Calculated properties

| Crystal | System | Theory | Remark | Base-10 logarithm of the total one-step unimolecular dissociation rate in s⁻¹ at 100 °C | Base-10 logarithm of the total one-step unimolecular dissociation rate in s⁻¹ at 200 °C | Base-10 logarithm of the total one-step unimolecular dissociation rate in s⁻¹ at 300 °C | Base-10 logarithm of the total one-step unimolecular dissociation rate in s⁻¹ at 400 °C | Temperature needed for one-step unimolecular decomposition at a total rate of 0.01 s⁻¹ [°C] |
|---|---|---|---|---|---|---|---|---|
| gaseous AlHI2 | 10 Pa in 100 Pa of N2 | unimolecular rate theory on PBE0-D3(BJ) | the same calculation in ωB97M-V missed its lab check on main-group rates | -19.4 | -12.9 | -8.8 | -5.9 | 615 |
| gaseous AlH2(N(CH3)2) | at 10 Pa with 100 Pa N2 as the bath gas | unimolecular rate theory on CCSD(T)//PBE0-D3(BJ) | the same calculation in ωB97M-V missed its lab check on main-group rates | -9.7 | -4.7 | -1.6 | 0.7 | 285 |